the learned potential PET-OMat (on structures that it relaxed and DFT didn't) gives NaMn2CrO6 [C2/c] (ion: Na, by: interstitial) a Na interstitial migration barrier (MLIP) of 0.11 eV.